Simulation summary

formula, case, functional, remark, "electron-impact ionization rate coefficient (Maxwellian electrons, kT = 2 eV) [m³/s]", "electron-impact ionization rate coefficient (Maxwellian electrons, kT = 3 eV) [m³/s]", "electron-impact ionization rate coefficient (Maxwellian electrons, kT = 5 eV) [m³/s]", "electron-impact ionization rate coefficient (Maxwellian electrons, kT = 10 eV) [m³/s]"
gaseous BiF4, name: bismuth tetrafluoride, binary-encounter-Bethe (BEB) theory on Hartree-Fock orbitals with an ωB97M-V threshold, not checked against measurements; its ionization threshold is unsure, 1.8e-17, 2.6e-16, 3e-15, 2.6e-14
gaseous Ge(hmds), name: (bis(trimethylsilyl)amido)germanium, binary-encounter-Bethe (BEB) theory on Hartree-Fock orbitals with an ωB97M-V threshold, not checked against measurements, 1.8e-15, 9.1e-15, 4.6e-14, 2.2e-13
gaseous W(NtBu)(NMe2)2, name: (tert-butylimido)bis(dimethylamido)tungsten, binary-encounter-Bethe (BEB) theory on Hartree-Fock orbitals with an ωB97M-V threshold, not checked against measurements; Hartree-Fock's electronic state may differ from DFT's, 2.7e-15, 1.2e-14, 5.7e-14, 2.5e-13
gaseous GaH3(NCMe), name: (acetonitrile)trihydridogallium, binary-encounter-Bethe (BEB) theory on Hartree-Fock orbitals with an ωB97M-V threshold, not checked against measurements, 3.6e-16, 2.6e-15, 1.5e-14, 7.4e-14
gaseous TiOF, name: fluorooxotitanium, binary-encounter-Bethe (BEB) theory on Hartree-Fock orbitals with an ωB97M-V threshold, not checked against measurements; its ionization threshold is unsure; Hartree-Fock's electronic state may differ from DFT's, 1.4e-16, 1.1e-15, 7.1e-15, 3.8e-14
gaseous Si(iPr)3, name: triisopropylsilicon, binary-encounter-Bethe (BEB) theory on Hartree-Fock orbitals with an ωB97M-V threshold, not checked against measurements, 1.1e-15, 6.5e-15, 3.8e-14, 1.9e-13
gaseous GeCl3(NC4H8), name: trichloro(pyrrolidino)germane, binary-encounter-Bethe (BEB) theory on Hartree-Fock orbitals with an ωB97M-V threshold, not checked against measurements, 3.8e-16, 3.5e-15, 2.6e-14, 1.5e-13
gaseous GeH3(SiMe3), name: (trimethylsilyl)germane, binary-encounter-Bethe (BEB) theory on Hartree-Fock orbitals with an ωB97M-V threshold, not checked against measurements, 4e-16, 3.4e-15, 2.3e-14, 1.2e-13
gaseous SnMeI3, name: triiodo(methyl)tin, binary-encounter-Bethe (BEB) theory on Hartree-Fock orbitals with an ωB97M-V threshold, not checked against measurements, 9.8e-16, 7.4e-15, 4.3e-14, 1.9e-13
gaseous Ti(NMe2)(OH), name: (dimethylamido)(hydroxo)titanium, binary-encounter-Bethe (BEB) theory on Hartree-Fock orbitals with an ωB97M-V threshold, not checked against measurements; Hartree-Fock's electronic state may differ from DFT's, 8.7e-16, 4.4e-15, 2.2e-14, 9.7e-14
gaseous HfHF, name: fluorohydridohafnium, binary-encounter-Bethe (BEB) theory on Hartree-Fock orbitals with an ωB97M-V threshold, not checked against measurements; Hartree-Fock's electronic state may differ from DFT's; spin-contaminated, 8.9e-16, 4.3e-15, 1.8e-14, 6.4e-14
gaseous ZnMe2(py), name: dimethyl(pyridine)zinc, binary-encounter-Bethe (BEB) theory on Hartree-Fock orbitals with an ωB97M-V threshold, not checked against measurements, 6.5e-16, 4.7e-15, 2.8e-14, 1.4e-13
gaseous GaMe2(OtBu), name: (tert-butoxo)dimethylgallium, binary-encounter-Bethe (BEB) theory on Hartree-Fock orbitals with an ωB97M-V threshold, not checked against measurements, 3.3e-16, 3e-15, 2.2e-14, 1.3e-13
gaseous Sc(SH)2, name: bis(sulfanyl)scandium, binary-encounter-Bethe (BEB) theory on Hartree-Fock orbitals with an ωB97M-V threshold, not checked against measurements; Hartree-Fock's electronic state may differ from DFT's, 8.2e-16, 5.1e-15, 2.6e-14, 1.1e-13
gaseous InF(NH2), name: amidofluoroindium, binary-encounter-Bethe (BEB) theory on Hartree-Fock orbitals with an ωB97M-V threshold, not checked against measurements, 2e-16, 1.5e-15, 8.8e-15, 4.5e-14
gaseous Te(NMe2), name: (dimethylamido)tellurium, binary-encounter-Bethe (BEB) theory on Hartree-Fock orbitals with an ωB97M-V threshold, not checked against measurements; its ionization threshold is unsure, 1.1e-15, 5.9e-15, 2.7e-14, 1.1e-13
gaseous RuH2(CO), name: carbonyldihydridoruthenium, binary-encounter-Bethe (BEB) theory on Hartree-Fock orbitals with an ωB97M-V threshold, not checked against measurements; Hartree-Fock's electronic state may differ from DFT's, 3.6e-16, 2.6e-15, 1.5e-14, 7.1e-14
gaseous SbCl3(OH2), name: aquatrichloroantimony, binary-encounter-Bethe (BEB) theory on Hartree-Fock orbitals with an ωB97M-V threshold, not checked against measurements, 2.7e-16, 2.6e-15, 1.9e-14, 1e-13
gaseous TiCl, name: titanium monochloride, binary-encounter-Bethe (BEB) theory on Hartree-Fock orbitals with an ωB97M-V threshold, not checked against measurements; Hartree-Fock's electronic state may differ from DFT's, 9.4e-16, 4.5e-15, 1.9e-14, 7.3e-14
gaseous BrF5, name: bromine pentafluoride, binary-encounter-Bethe (BEB) theory on Hartree-Fock orbitals with an ωB97M-V threshold, not checked against measurements, 1e-17, 1.9e-16, 2.5e-15, 2.4e-14
gaseous SnMe3(CH2tBu), name: trimethyl(neopentyl)tin, binary-encounter-Bethe (BEB) theory on Hartree-Fock orbitals with an ωB97M-V threshold, not checked against measurements, 5.6e-16, 4.7e-15, 3.2e-14, 1.8e-13
gaseous AlHMe2, name: hydridodimethylaluminium (DMAH), binary-encounter-Bethe (BEB) theory on Hartree-Fock orbitals with an ωB97M-V threshold, not checked against measurements, 2.3e-16, 2e-15, 1.4e-14, 7.1e-14
gaseous TaF5(OH2), name: aquapentafluorotantalum, binary-encounter-Bethe (BEB) theory on Hartree-Fock orbitals with an ωB97M-V threshold, not checked against measurements; its ionization threshold is unsure; Hartree-Fock's electronic state may differ from DFT's, 1.5e-17, 2.9e-16, 3.9e-15, 3.6e-14
gaseous Rh(acac)(cod), "name: (acetylacetonato)(1,5-cyclooctadiene)rhodium", binary-encounter-Bethe (BEB) theory on Hartree-Fock orbitals with an ωB97M-V threshold, not checked against measurements; Hartree-Fock's electronic state may differ from DFT's, 1.4e-15, 8.9e-15, 5.2e-14, 2.6e-13